Calculated properties

compound & space group & case & method & work function [eV] \\
\hline
MnNi5 & Cmmm & (100) surface, 5.2 Å film & PBEsol & 4.88 \\
Al2Cu3Ag & P3m1, no. 156 & (11-20) slab, 8.2 Å thick & r2SCAN & 4.44 \\
In2AuPt2La3Mg & Amm2, no. 38 & (110) slab, 8.0 Å thick & EV93 & 2.68 \\
ZrSc5P6 & C2/m, no. 12 & (010) slab, 11.1 Å thick & vdW-DF-cx & 3.66 \\